Calculated properties

* monoclinic Ag2PbO2 (silver plumbite) (space group C2/c, No. 15), +3% biaxial strain in the (001) plane: vdW-DF-cx effective mass of electrons 0.45 m_e
* tetragonal Li2SrGeS4 (space group I-42m, No. 121), +0.8% biaxial strain in the (001) plane: PBE+D3 effective mass of electrons 0.46 m_e
* baddeleyite (zirconia), -1.5% biaxial strain in the (010) plane: DFT-LDA effective mass of electrons 1.21 m_e
* fluorite calcium fluoride, +1% biaxial strain in the (111) plane, other dimensions held: DFT (PBE) effective mass of electrons 0.56 m_e
* monoclinic SnSi11 (space group Cm, No. 8), -1.5% uniaxial strain along [001]: DFT (PBE) (remark: doubtful) effective mass of electrons 0.27 m_e
* tetragonal CaSrSn2O6 (space group P4/mmm, No. 123), at 6 GPa: AM05 effective mass of electrons 0.20 m_e
* monoclinic Cu2InAlO4 (space group C2/m, No. 12), -1% uniaxial strain along [100]: DFT (PBE) effective mass of electrons 0.54 m_e
* monoclinic LiAg7O4 (space group C2/m, No. 12): mBJ effective mass of electrons 0.86 m_e
* TlAlPAs (space group R3m): SCAN effective mass of electrons 0.04 m_e
* orthorhombic BaSrZn2O2S2 (space group Amm2, No. 38), -1.5% biaxial strain in the (001) plane: DFT (PBEsol) effective mass of electrons 0.43 m_e
* orthorhombic HfTiO4 (hafnium titanate) (space group Pmc21, No. 26): r2SCAN meta-GGA effective mass of electrons 1.62 m_e
* tetragonal Li2CdSiSe4 (space group I-4, No. 82): PBEsol+D3(BJ) effective mass of electrons 0.26 m_e